Simulation summary

Ni3Ba in R-3m, #166, +1% uniaxial deformation along [0001]
functional: HSE06
V/N: 19.2 Å^3/atom

AuAgK2Cs2Sb2 in P-1, #2
functional: r²SCAN
remark: doubtful
static k value: 11.2

VZn2AcN4 in I-42m, #121, +2% uniaxial deformation along [001]
functional: r²SCAN
lowest q = 0 optical phonon frequency ν_opt (minus sign if imaginary): 130.8 cm-1
relative permittivity εr (electronic contribution, averaged over directions): 8.047
polarization-averaged long-wavelength refractive index: 2.837

PtAuRuTi in Pmmm, #47
functional: PBEsol
DOS within ~0.2 eV of EF: 0.671 states/eV per atom
average band velocity magnitude at EF: 3.335 10⁵ m/s
arithmetic mean of the Voigt and Reuss shear moduli: 122.1 GPa
Hill-averaged Young's modulus: 314.2 GPa
Drude plasma energy ħω_p averaged over directions: 4.184 eV
ρ × λ (directional average): 11.68 10⁻¹⁶ Ω m²

AlCr2B in P63/mmc, #194
functional: r2SCAN+rVV10
calculated band gap: 0.00 eV

Ag2CuSr3As3 in R32, #155, at a pressure of 6 GPa
functional: PBEsol
V/N: 21.6 Å^3/atom

AlSe2 in C2/m, #12
functional: r2SCAN+D3(BJ)
unit-cell parameter a: 6.633 Å
b-axis length: 3.676 Å
unit-cell parameter c: 11.10 Å
density: 4.600 g/cm³
mean nearest-neighbour (NN) spacing: 2.452 Å
mean nearest-neighbour (NN) distance of aluminum for a coordination number of 5: 2.530 Å

Cu5Ag3 in Amm2
functional: PBEsol
lowest q = 0 optical phonon frequency ν_opt (minus sign if imaginary): 58.22 cm-1

Mo2YLaN6 in Pm, #6, -1.2% uniaxial deformation along [001]
functional: r²SCAN
static k value: 24.8

Al4Pt in R-3m, #166
functional: r²SCAN
remark: without LO-TO splitting
ω_max(Γ): 378 cm-1

GaCuLi2F6 in C2/m, #12
functional: r²SCAN
static k value: 15.3

AlIn6N6Sb in R3m, #160
functional: PBEsol
density: 6.554 g/cm³
mean nearest-neighbour (NN) spacing: 2.148 Å
unit-cell parameter a: 3.424 Å
unit-cell parameter c: 68.98 Å
average distance from the N site to its 4 nearest neighbors: 2.115 Å

Al3CuCo2 in Cmmm, #65
functional: PBEsol+DMFT
long-time d-shell moment in the paramagnet (maximum over sites): 0.240 Bohr magnetons
instantaneous d-shell moment (maximum over sites): 1.325 Bohr magnetons
quasiparticle mass enhancement: 1.442

Al6TaTi in C2/m, #12
functional: PBEsol
electron-phonon resistivity at 300 K: 16.6 μΩ·cm

AgSr2As in R-3m, #166, fixed Sr2AgP cell
functional: HSE06
calculated band gap: 0.87 eV

Rb3CsTeHI in Imm2, #44
functional: HSE06
calculated band gap: 2.85 eV